DFT results

## ScTa2Fe9 in C2/m, No. 12, Nb atom occupying a Ta lattice site, substitution level 1/6
MACE-MPA-0 (machine-learned potential) results
substitution energy: 0.12 eV

## W2Ti3V3Si8 in Pmm2, No. 25, Mn atom occupying a W lattice site (next to 6 Si, 2 Ti and 4 W), substitution level 1/4
DFT (PBEsol) results
substitution energy: -0.39 eV